InGaPSb in P3m1, Pb at the Ga position (Pb(Ga)), +2% biaxial strain in the (0001) plane (indexed on the ordered cell), 1 in 9 by r²SCAN+rVV10+SOC -> electronic density of states near the Fermi level (within about 0.4 eV) 0.166 states/eV per atom
Sr2TiSnO6 in I4/m, (100) surface, 5.7 Å film by GGA-PBE -> ⟨dNN⟩ 2.022 angstrom, geometric slab thickness excluding atomic radii 4.800 angstrom, closest atom–atom distance 1.758 angstrom
CaCd2As2 in P-3m1, (11-20) surface, 4.5 Å film by CHGNet 0.3.0 (machine-learned potential) -> surface energy per unit area 0.28 J/m^2
TiPtSi in Pnma by PET-MAD-S 1.6+D3(BJ) (machine-learned potential) -> volume 14.5 Å^3/atom
(0001)-oriented hexagonal diamond Sn surface in P6₃/mmc, 7.6 Å slab, dangling bonds saturated with H by r²SCAN -> ionisation energy 4.73 eV
(112̄0)-oriented NaBiSeTe surface in R3m, slab thickness = 6.5 Å by HSE -> theoretical minimum direct band gap 1.229 eV
AuBr, Se at the Br position (Se(Br)) in a sheet, sublattice concentration 1/18 by r²SCAN+D3(BJ)-ATM (remark: doubtful: it includes the strain energy of another functional's geometry) -> energy of substitution 1.18 eV
Rb₂FCl in P4/mbm by GGA-PBE -> bulk modulus K 14 GPa
Sn₂Si₄C₃Ge₃ in P3m1, neutral Sn-on-Si antisite defect (Sn(Si)) (site 1 of 4), 36-atom supercell by GGA-PBEsol -> electronic density of states near the Fermi level (within about 0.4 eV) 0.134 states/eV per atom
InGaSe₂ in Cm, 2D sheet, thickness of 2 layers by PBE+D3(BJ) -> energy of cleavage 0.31 J/m^2
NaYC₂O₆ in C2, Ga at the C position (Ga(C)), sublattice concentration 1/6 by DFT-LDA -> total spin magnetic moment of the cell 1 μB, largest on-site spin moment 0.533 μB
LiAlI₄ in P4̄m2 by rev-vdW-DF2 -> volume 34.1 Å^3/atom
InAlPAs in P3m1, (11-20) surface, 6.1 Å film by HSE06@PBE -> theoretical E_gap 1.49 eV
CsAsF6 in R-3, (11-20) surface, 11.1 Å film by GGA-PBE -> electron affinity χ 3.48 eV
β-Sn₃N₄ in P6₃/m, Ge at the N position (Ge(N)) (site 2 of 2), sublattice concentration 1/16 by r²SCAN (remark: doubtful) -> total spin magnetic moment of the cell 0.333 μB, largest on-site spin moment 0.019 μB
GeSiO4 in Cmmm, neutral O vacancy (next to 2 Ge and 1 Si), 24-atom cell by GGA-PBE -> theoretical largest spacing between adjacent energy levels near the Fermi level 2.127 eV, theoretical gap between the highest occupied and lowest unoccupied levels 2.127 eV